{"formula": "gaseous Ru(acac)(cod)", "case": "name: (acetylacetonato)(1,5-cyclooctadiene)ruthenium", "xc": "PBE0-D3(BJ)//ωB97X-D3(BJ)", "remark": "not checked against measurements", "vertical IP [eV]": 6.61, "AIE [eV]": 6.36, "EA_v [eV]": 0.88, "adiabatic electron affinity [eV]": 1.02, "anion VDE [eV]": 1.08}
{"formula": "gaseous VO(OH)", "case": "name: hydroxooxovanadium", "xc": "B2GP-PLYP-D3(BJ)//ωB97X-D3(BJ)", "remark": "not checked against measurements; spin-contaminated; an electronic state is unsure", "vertical IP [eV]": 9.23}
{"formula": "gaseous BH(NHMe)2", "case": "name: bis(methylamino)borane", "xc": "PBE0-D3(BJ)//ωB97X-D3(BJ)", "vertical IP [eV]": 8.24}
{"formula": "gaseous B(SH)", "case": "name: (sulfanyl)boron", "xc": "r2SCAN-D4//ωB97X-D3(BJ)", "remark": "not checked against measurements", "vertical IP [eV]": 8.91, "AIE [eV]": 8.77, "EA_v [eV]": 0.43, "adiabatic electron affinity [eV]": 0.77, "anion VDE [eV]": 0.89}